Simulation summary

SiHI2 adsorbed on Ni-terminated δ-Ni2Si(100) (axes b < a < c) precovered with 22.9 Ni per nm², 1.05 nm² cell; r²SCAN+rVV10//rev-vdW-DF2 (remark: the same calculation in rev-vdW-DF2 missed its lab check on clean surfaces; may include the slab's own magnetism; an adsorbed state may be short-lived); E_f [HI(g)/SiH4(g)/H2(g) reference]: -4.40 eV
CH3CH2C adsorbed on Al/Cu-terminated η2-CuAl(001) (axes b < c < a); RPBE//rev-vdW-DF2 (remark: the same calculation in rev-vdW-DF2 missed its lab check); E_f (vs. CH4(g), H2(g)): 3.49 eV
Ni(dmap) adsorbed on Al-terminated NiAl(100), dmap: 1-dimethylamino-2-propoxide; optB88-vdW//rev-vdW-DF2 (remark: the same calculation in rev-vdW-DF2 missed its lab check); formation energy relative to Ni(s), CH4(g), H2O(g), NH3(g) and H2(g): 1.20 eV
HfCp2Cl adsorbed on Si-terminated HfSi(210) (axes b < c < a); optB88-vdW//rev-vdW-DF2 (remark: the same calculation in rev-vdW-DF2 missed its lab check); formation energy relative to Hf(s), CH4(g), HCl(g) and H2(g): 6.42 eV
oxygen vacancy near the a-La2O3/a-HfO2 interface, 3.5 Å into the amorphous La2O3 from interface 1, at a site bonded to 4 La, Fermi level at the VBM of amorphous La2O3, against O2 molecules; HISS (remark: one site in one model; includes a wider rearrangement of the stack; not converged with the cell's size; not checked against measurements); formation energy, charge state +1: 1.65 eV; formation energy, charge state 0: 6.13 eV; formation energy, charge state -1: 11.29 eV; formation energy, charge state -2: 16.16 eV
Si vacancy close to the SiO2/strained Si0.75Ge0.25(110) interface (in-plane lattice constant of Si), 8.7 Å into the Si0.75Ge0.25 from interface 1, at a site bonded to 3 Ge + 1 Si, Fermi level at the VBM of Si0.75Ge0.25, against Si; HISS (remark: one site in one model; not checked against measurements); formation energy, charge state +2: 4.01 eV; formation energy, charge state 0: 3.90 eV; formation energy, charge state -1: 4.69 eV; formation energy, charge state -2: 5.88 eV; formation energy, charge state -3: 7.32 eV
Al(N(CH3)3) adsorbed on Al-terminated Ni2Al3(10-11); RPBE//rev-vdW-DF2 (remark: the same calculation in rev-vdW-DF2 missed its lab check); formation energy relative to Al(s), CH4(g), NH3(g) and H2(g): 2.56 eV
a Ga vacancy near the interface of Al2SiO5 on GaN(0001), 0.8 Å into the GaN from interface 1, the Ga face, (0001), of GaN against Al2SiO5, at a site bonded to 3 N + 1 O, Fermi level at the VBM of GaN, against α-Ga; DFT-r2SCAN (remark: one site in one model; a broken-symmetry spin state; not checked against measurements); formation energy, charge state 0: 7.34 eV
CH3CH2O on Mo(110) precovered with 1.7 ethylbenzene molecules per nm², 1.75 nm² cell, PhEt: ethylbenzene; rev-vdW-DF2 (remark: this method missed its lab check on clean surfaces; the search may have missed a lower arrangement of the layer); E_f [CH4(g)/H2O(g)/H2(g) reference]: 0.04 eV
CH2CHCH(CH2)O adsorbed on the Rh(100) surface; optB88-vdW//rev-vdW-DF2 (remark: the same calculation in rev-vdW-DF2 missed its lab check); E_f [CH4(g)/H2O(g)/H2(g) reference]: 3.02 eV
V_Si near the interface of HfO2 over SiO2 on Si(001), 3.0 Å into the Si from interface 1, the upper (001) face of Si against SiO2, at a site bonded to 4 Si, Fermi level at the VBM of Si, against Si; DFT-r2SCAN (remark: one site in one model; a nearby site is lower; a lower state of another sort isn't counted; not checked against measurements); formation energy, charge state 0: 4.09 eV; formation energy, charge state -1: 4.44 eV
atomic H on the (111) facet of NiSi terminated by both Ni and Si, precovered with 5.2 CH3 per square nanometre, 1.16 nm² cell; optB88-vdW//rev-vdW-DF2 (remark: the same calculation in rev-vdW-DF2 missed its lab check on clean surfaces); formation energy w.r.t. H2 gas: 0.08 eV; weakening of adsorption relative to the clean surface (positive if weaker): 0.69 eV
cyclo[CCHCHCH(O)CHCH]* on Ir(100); RPBE//rev-vdW-DF2 (remark: the same calculation in rev-vdW-DF2 missed its lab check); E_f [H2O(g)/CH4(g)/H2(g) reference]: 8.00 eV
O at an interstitial site in amorphous In-Ga-Zn oxide (In:Ga:Zn = 4:2:3 at. ratio), at a site where it rests at charge 0 as a peroxide ion, with O bonded to Zn at 1.91 Å, In at 2.18 Å, and O bonded to In at 2.22 Å, In at 2.28 Å, In at 2.31 Å, Fermi level at the conduction band minimum, against ½O2; DD-PBE0 (remark: a learned potential made the glass; not checked against measurements, and a related check on crystals missed; a single hole may be bound too weakly; one site in one model; a lower form of another sort isn't counted); formation energy of the defect in the -1 charge state: -0.09 eV
interstitial O near the interface of Si2N2O on Si(001), 0.3 Å into the Si from interface 2, bonded to 2 Si at charge 0, bonded to 2 Si at charge -2, Fermi level at the VBM of Si, against O2 molecules; DFT-r2SCAN (remark: one site in one model; the defect moves or rebonds away from this site; not checked against measurements); formation energy, charge state -2: -1.17 eV
CH3C(CH2)(CH3)NH2 adsorbed on Co(0001); optB88-vdW//rev-vdW-DF2 (remark: the same calculation in rev-vdW-DF2 missed its lab check); E_f [CH4(g)/NH3(g)/H2(g) reference]: 2.12 eV
interstitial O near SiO2 on the (0001) and (000-1) faces of 4H-SiC, 0.6 Å into the amorphous SiO2 from interface 2, the C face, (000-1), of 4H-SiC against SiO2, bonded to 1 C + 2 Si at charge +2, bonded to 2 Si at charge -2, Fermi level at the VBM of 4H-SiC, against O2 molecules; DFT-HSE06 (remark: one site in one model; its depth differs with its charge; not checked against measurements); formation energy, charge state +2: -1.84 eV
Si(CH3)2(OC(CF3)(CHC(CF3)(O)))* on Cu(111); optB88-vdW//rev-vdW-DF2 (remark: the same calculation in rev-vdW-DF2 missed its lab check); formation energy with respect to gaseous CH4, SiH4, H2O, HF and H2: 8.53 eV
COOH on CO-precovered Ru(0001) (5.9 CO/nm²), 1.02 nm² cell; rev-vdW-DF2 (remark: this method missed its lab check on clean surfaces); E_f [H2O(g)/CH4(g)/H2(g) reference]: 0.89 eV; weakening of adsorption relative to the clean surface (positive if weaker): -0.13 eV
Hf_In defect near the interface between amorphous HfO2 and the amorphous In2O3 beneath it, 4.1 Å into the amorphous In2O3 from interface 1, at a site bonded to 6 O, Fermi level at the VBM of amorphous In2O3, against hcp Hf and tetragonal In; DFT-r2SCAN (remark: one site in one model; not checked against measurements); formation energy, charge state +1: -7.09 eV
O at an interstitial site in amorphous In-Ga-Zn oxide (In:Ga:Zn = 5:1:6 at. ratio), at a site where it rests at charge 0 as a peroxide ion, with O bonded to Zn at 1.97 Å, Zn at 1.99 Å, and O bonded to In at 2.15 Å, In at 2.24 Å, Fermi level at the conduction band minimum, against ½O2; DFT-r2SCAN (remark: a learned potential made the glass; not checked against measurements, and a related check on crystals missed; one site in one model; includes a lasting rearrangement of the glass); formation energy of the defect in the -2 charge state: -0.19 eV
TaH(NH3)Cp2 adsorbed on N-terminated ε-TaN(10-11); optB88-vdW//rev-vdW-DF2 (remark: the same calculation in rev-vdW-DF2 missed its lab check; an adsorbate's ring lies on the surface, and has nearly left its metal); formation energy relative to Ta(s), CH4(g), NH3(g) and H2(g): 7.14 eV
AlI2 on the (101) face of Al/Cu-terminated θ-CuAl2; rev-vdW-DF2 (remark: this method missed its lab check); formation energy w.r.t. Al(s) + HI(g) + H2(g): -3.02 eV
an O vacancy near the interface of orthorhombic HfO2(100) on amorphous Al2O3, 4.6 Å into the orthorhombic HfO2 from interface 2, at a site bonded to 3 Hf, Fermi level at the VBM of orthorhombic HfO2, against O2 molecules; HISS (remark: one site in one model; not checked against measurements); formation energy, charge state +2: -1.95 eV; formation energy, charge state +1: 2.26 eV; formation energy, charge state 0: 7.03 eV; formation energy, charge state -1: 13.28 eV; formation energy, charge state -2: 19.19 eV
SiH3(ads) on CoSi2(111) (Si-term., 5.4 CH3/nm² preadsorbed), 1.12 nm² cell; RPBE//rev-vdW-DF2 (remark: the same calculation in rev-vdW-DF2 missed its lab check on clean surfaces; the surface itself rearranges); E_f (vs. SiH4(g), H2(g)): -0.18 eV; weakening of adsorption relative to the clean surface (positive if weaker): 0.28 eV
interstitial O in the SiO2/Si(111) interface region, 2.9 Å into the amorphous SiO2 from interface 1, bonded to 1 O + 1 Si at charge 0, bonded to 2 Si at charge -2, Fermi level at the VBM of Si, against O2 molecules; DFT-r2SCAN (remark: one site in one model; includes a wider rearrangement of the stack; not checked against measurements); formation energy, charge state -2: 0.83 eV
SiHI2 on Si-terminated tetragonal WSi2(112) with 14.5 preadsorbed F atoms per nm², 1.24 nm² cell; optB88-vdW//rev-vdW-DF2 (remark: the same calculation in rev-vdW-DF2 missed its lab check on clean surfaces; the surface itself rearranges; the layer rearranges into a higher form than its reference, and a lower one may exist; the layer has a lower arrangement that the search missed; may include a further rebuilding of the surface); E_f [HI(g)/SiH4(g)/H2(g) reference]: -2.05 eV
N interstitial near the amorphous HfO2/amorphous InGaZn4O7 interface, 0.6 Å into the amorphous HfO2 from interface 2, bonded to 3 O at charge +5, bonded to 1 Hf + 1 In + 1 O + 1 Zn at charge -1, Fermi level at the VBM of amorphous InGaZn4O7, against N2 molecules; DFT-HSE06 (remark: one site in one model; includes a wider rearrangement of the stack; not checked against measurements); formation energy, charge state +1: 1.36 eV; formation energy, charge state 0: 3.77 eV
Mo(N(CH3)2)3 adsorbed on Si-terminated tetragonal MoSi2(112) precovered with 1.2 N(CH3)2 per nm², 1.65 nm² cell; RPBE//rev-vdW-DF2 (remark: the same calculation in rev-vdW-DF2 missed its lab check on clean surfaces); formation energy relative to Mo(s), CH4(g), NH3(g) and H2(g): 6.45 eV; weakening of adsorption relative to the clean surface (positive if weaker): 0.10 eV
Ga vacancy near the interface of coherently strained In0.5Ga0.5As on InP(001), 8.1 Å into the In0.5Ga0.5As from interface 1, at a site bonded to 4 As, Fermi level at the VBM of In0.5Ga0.5As, against α-Ga; DFT-HSE06 (remark: one site in one model; a broken-symmetry spin state; a hybrid's energy for a metal is a doubtful reference; not checked against measurements); formation energy, charge state -1: 4.14 eV
oxygen vacancy near the HfO2/GaN(0001) interface, 3.3 Å into the amorphous HfO2 from interface 1, the Ga face, (0001), of GaN against HfO2, at a site bonded to 4 Hf, Fermi level at the VBM of GaN, against O2 molecules; HISS (remark: one site in one model; not converged with the cell's size; not checked against measurements); formation energy, charge state 0: 6.90 eV; formation energy, charge state -2: 15.54 eV
Al(EtCp)Cl adsorbed on Al/Ru-terminated RuAl(110); rev-vdW-DF2 (remark: this method missed its lab check; an adsorbate's ring lies on the surface, and has nearly left its metal; some starts fell apart, so it may be short-lived); formation energy relative to Al(s), CH4(g), HCl(g) and H2(g): 2.85 eV